[r2SCAN+rVV10] wurtzite Al0.75Sc0.25N doped with 8.33% Ga on the cation sites, (0001) film, εxx = εyy = 0%, single SQS cell (Al32Sc12Ga4N48): mean Bader charge on Al atoms = 2.50 e, mean Bader charge on Ga atoms = 1.64 e, mean Bader charge on Sc atoms = 1.89 e, mean Bader charge on N atoms = -2.27 e
[r2SCAN+rVV10] Mg/Hf co-doped zinc-blende AlN (8.33% Mg and 8.33% Hf, as fractions of cation sites), σ = 0, single SQS configuration, Al40Mg4Hf4N48: mean Bader charge on Al atoms = 2.49 e, mean Bader charge on Hf atoms = 2.29 e, mean Bader charge on Mg atoms = 1.69 e, mean Bader charge on N atoms = -2.40 e
[r2SCAN+rVV10] P21/c ZrO2 with 6.25% of the cations replaced by Al and 3.12% by W, σ = 0, single SQS configuration, Zr29Al2WO64: mean Bader charge on Al atoms = 2.60 e, mean Bader charge on Zr atoms = 2.68 e, mean Bader charge on W atoms = 3.13 e, mean Bader charge on O atoms = -1.34 e
[r2SCAN+rVV10] polar orthorhombic (Pca21) Hf0.5Zr0.5O2 with Al on 6.25% of the cation sites and Ta on 6.25% of the cation sites, σ = 0, single SQS configuration, Hf14Zr14Al2Ta2O64: mean Bader charge on Al atoms = 2.60 e, mean Bader charge on Hf atoms = 2.73 e, mean Bader charge on Zr atoms = 2.69 e, mean Bader charge on Ta atoms = 3.04 e, mean Bader charge on O atoms = -1.36 e
[r2SCAN+rVV10] wurtzite Al0.75Sc0.25N doped with Si (6.25% of cation sites), charge-compensated by cation vacancies (2.08% of cation sites), σ = 0, single SQS configuration, Al32Sc12Si3N48: mean Bader charge on Al atoms = 2.50 e, mean Bader charge on Sc atoms = 1.89 e, mean Bader charge on Si atoms = 3.13 e, mean Bader charge on N atoms = -2.33 e
[r2SCAN+rVV10] tetragonal (P42/nmc) HfO2 with Al on 12.5% of the cation sites and compensating vacancies on 3.12% of the O sites, with the dopants filling adjacent cation planes in turn, normal to the polar phase's a axis, supercell of Hf28Al4O62, σij = 0 for all components (remark: the tetragonal cell is distorted, and is tetragonal only on average): mean Bader charge on Al atoms = 2.59 e, mean Bader charge on Hf atoms = 2.73 e, mean Bader charge on O atoms = -1.40 e
[r2SCAN+rVV10] Mg+Si co-substituted rocksalt AlN (cation-site fractions: 12.5% Mg, 12.5% Si), σ = 0, single SQS configuration, Al36Mg6Si6N48: mean Bader charge on Al atoms = 2.54 e, mean Bader charge on Si atoms = 3.14 e, mean Bader charge on Mg atoms = 1.71 e, mean Bader charge on N atoms = -2.51 e
[r2SCAN+rVV10] wurtzite AlN doped with 16.7% In on the cation sites, (0001) film, εxx = εyy = 0%, single SQS cell (Al40In8N48): mean Bader charge on Al atoms = 2.50 e, mean Bader charge on In atoms = 1.55 e, mean Bader charge on N atoms = -2.34 e
[r2SCAN+rVV10] Hf-doped zinc-blende Al0.75Sc0.25N (12.5% of cation sites) with 4.17% compensating cation vacancies, σ = 0, single SQS configuration, Al28Sc12Hf6N48: mean Bader charge on Al atoms = 2.48 e, mean Bader charge on Sc atoms = 1.88 e, mean Bader charge on Hf atoms = 2.29 e, mean Bader charge on N atoms = -2.20 e
[r2SCAN+rVV10] antipolar orthorhombic (Pbca) HfO2 with Al on 12.5% of the cation sites and F on 6.25% of the anion sites, stress-free, one quasi-random Hf28Al4O60F4 cell: mean Bader charge on Al atoms = 2.59 e, mean Bader charge on Hf atoms = 2.73 e, mean Bader charge on O atoms = -1.40 e, mean Bader charge on F atoms = -0.81 e
[r2SCAN+rVV10] wurtzite Al0.75Sc0.25N with Ca on 4.17% of the cation sites and Zr on 4.17% of the cation sites, stress-free, one quasi-random Al32Sc12Zr2Ca2N48 cell: mean Bader charge on Al atoms = 2.49 e, mean Bader charge on Zr atoms = 2.29 e, mean Bader charge on Sc atoms = 1.88 e, mean Bader charge on Ca atoms = 1.43 e, mean Bader charge on N atoms = -2.29 e
[r2SCAN+rVV10] wurtzite AlN with Lu on 33.3% of the cation sites, (0001) film at -1% biaxial strain, one quasi-random Al32Lu16N48 cell: mean Bader charge on Al atoms = 2.49 e, mean Bader charge on Lu atoms = 1.91 e, mean Bader charge on N atoms = -2.30 e